Simulation summary

SnS2 (P-3m1) (1T polytype, in shear on (0001) along [1-100], other stresses relaxed) was studied in optB88-vdW (remark: the same calculation in r2SCAN+rVV10 missed its lab check; the indices depend on the axes' setting, which may be turned 180° about c from the usual one), where its ideal shear strength (first peak of the true stress) equals 0.42 GPa.